When a 2D sheet of Cl6CoSn (R3) (1 layer) is calculated with rev-vdW-DF2, the cleavage energy Ecl is 0.20 J/m². When As3In5P2 (R3m) is calculated with GGA-PBEsol, the a is 4.244 angstrom, the lattice constant c is 51.98 angstrom, the mass density is 5.288 g/cc, the mean nearest-neighbor separation is 2.585 angstrom and the min. internuclear distance is 2.547 angstrom. When MgCdZn2Sn2O8 (Pm) is calculated with GGA-PBE, the mass density is 5.899 g/cc, the mean nearest-neighbor separation is 2.000 angstrom, the a is 5.226 angstrom, the unit cell dimension b is 3.245 angstrom, the lattice constant c is 10.51 angstrom and the ∠(a, c) of the conventional cell is 90.25 °. When Li2TaNbO6 (R3) is calculated with GGA-PBE (remark: doubtful), the electron effective mass is 1.27 mₑ. We ran r²SCAN on a neutral Li-on-Mg antisite (LiMg) in Li2Mg (Cmcm) (36-atom cell, Li-rich) and found that its ΔEf is -0.01 eV. When a La-on-Y substitution (LaY) (10-fold site) in As2S3Y4 (P-6m2) (1 in 12) is calculated with r²SCAN (remark: doubtful: it includes the strain energy of another functional's geometry), the ΔE_sub is -0.06 eV. When the (110) surface of C5Hf4Zr (C2/m) (6.2 Å film) is calculated with PET-OMAD-S (machine-learned potential), the surface energy is 3.67 J/m². When the (110) surface of TiTaRu2 (P4/mmm) (8.7 Å film) is calculated with GGA-PBEsol, the electron work function is 4.63 eV. We ran MS2 on the (11-20) surface of Ga2H2Sr (P-3m1) (8.9 Å film) (remark: doubtful: it includes the strain energy of another functional's geometry) and found that its surface energy is 1.08 J/m². We ran GGA-PBE on O8Si3Ti (Immm) (remark: doubtful: it includes the strain energy of another functional's geometry) and found that its energy relative to the composition-weighted average of TiO2 and SiO2 in their P42/mnm forms is 64.30 meV/atom. We ran PET-OMat-S (machine-learned potential) on CN2Nb3 (Immm) (remark: without LO-TO splitting) and found that its highest-frequency Γ mode without LO–TO splitting is 705 1/cm. When TaVSb2O10 (Cm) is calculated with LDA+U (remark: doubtful), the electron effective mass is 0.61 mₑ. When the (001) surface of KSbO2 (C2/c) (11.5 Å film) is calculated with GGA-PBEsol, the mean nearest-neighbor separation is 2.146 angstrom, the film thickness t from the outermost nuclear positions is 9.682 angstrom and the min. internuclear distance is 1.898 angstrom. When a neutral Cl vacancy in beta-MgCl2 (P-3m1) (under +1% of biaxial strain in the (0001) plane, 27-atom cell) is calculated with GGA-PBEsol, the net μ_spin per cell is 1 Bohr magnetons and the largest local magnetic moment (spin contribution) is 0.334 Bohr magnetons. When the (110) surface of γ-CuI (F-43m) (10.5 Å film) is calculated with HSE03, the E_vac − E_VBM is 5.43 eV. As measured, CuI (F-43m) has an ionisation energy of 6 eV (photoemission threshold). When a neutral Se vacancy in Cd4Se3S (Pm-3m) (32-atom cell) is calculated with GGA-PBE (remark: doubtful: the average over energy may be far from the value at the Fermi level itself, and can even change the other way), the DOS within ~0.4 eV of EF is 0.126 states/eV per atom.